Simulation summary

According to HSE06 ΔSCF, an O atom (bonded to 2 Si at 1.66 to 1.67 Å with an angle of 166°; 5.5 Å from the defect's centre; 2.8 Å into the amorphous SiO2 from the Si/SiO2 interface at the channel's lower face) at an O vacancy (charge 0; 2.6 Å into the amorphous SiO2 from the SiO2/HfO2 interface nearest the channel's lower face) in a stack of HfO$_{2}$ on Si(001) with an interfacial SiO$_{2}$ layer (remark: atoms' shifts narrowly missed their lab check; one small model of the interface) has an O 1s CLS vs. the same atom with the defect absent of -0.03 eV.